Relaxed structures from a DFT study of the gas-phase protolysis Al(CH3CH(CH3)O)(CH3)2 + PH3 → Al(CH3CH(CH3)O)(CH3)(PH2) + CH4

They can include metastable forms and fragments. Learned potentials proposed many of the starting structures.

A free molecule (1 Al, 4 C, 12 H, 1 O and 1 P atoms, singlet), relaxed in ωB97X-D3(BJ):
19
pbc="F F F"
Al -1.045 -0.094 1.122
C -1.692 0.965 2.612
H -2.767 0.795 2.793
H -1.166 0.69 3.543
H -1.534 2.042 2.447
C 2.024 -0.357 -0.85
H 2.518 -0.793 -1.733
H 2.607 0.517 -0.517
H 2.035 -1.107 -0.044
C 0.594 0.063 -1.173
H 0.029 -0.838 -1.488
C 0.533 1.085 -2.302
H 1.087 1.994 -2.018
H -0.51 1.369 -2.509
H 0.973 0.678 -3.227
O -0.011 0.621 -0.016
P -1.662 -2.293 0.724
H -1.693 -2.622 2.105
H -0.32 -2.716 0.53

The reactants' complex (1 Al, 5 C, 16 H, 1 O and 1 P atoms, singlet), relaxed in ωB97X-D3(BJ):
24
pbc="F F F"
Al 1.175 0.499 -0.094
C 1.402 0.813 1.83
H 0.447 0.815 2.383
H 2.033 0.029 2.287
H 1.903 1.776 2.033
C 2.641 0.733 -1.368
H 2.294 0.686 -2.414
H 3.163 1.697 -1.23
H 3.401 -0.059 -1.247
C -2.323 -1.388 -0.708
H -2.623 -0.495 -1.279
H -2.044 -2.173 -1.429
H -3.192 -1.737 -0.126
C -1.136 -1.071 0.198
H -1.453 -0.279 0.912
C -0.703 -2.285 1.016
H 0.14 -2.023 1.675
H -1.527 -2.663 1.643
H -0.375 -3.093 0.342
O -0.065 -0.605 -0.595
P -0.411 2.408 -0.781
H -0.305 3.809 -0.639
H -1.709 2.246 -0.257
H -0.734 2.36 -2.152
